First-principles data

Task: estimate the r2SCAN meta-GGA result for ZnCdMgSe₃ (No. 8) (remark: without LO-TO splitting).
Answer: maximum zone-center phonon frequency (no LO-TO splitting) 288 1/cm